Computed values

zinc-blende CdTe, point defect Ti_i by r²SCAN+rVV10 with HSE06 band edges (remark: a lower state may be missing; a charge may not be stable; a further charge may be stable) → max. stable charge state q 3 e